Calculated properties

KLaTe4 (P4/nbm) by DFT-PBEsol -> heat of formation -0.99 eV atom⁻¹
Nb1 Ti5 (Amm2, No. 38) by mBEEF (remark: doubtful: it includes the strain energy of another functional's geometry) -> heat of formation 0.07 eV atom⁻¹
Ga1 Pd1 Sc1 (P-62m, No. 189) by DFT-HSE06 (remark: doubtful: it includes the strain energy of another functional's geometry) -> heat of formation -1.00 eV atom⁻¹
Cs1 Mo1 O6 Te1 (P312, No. 149) by DFT-PBEsol -> heat of formation -1.68 eV atom⁻¹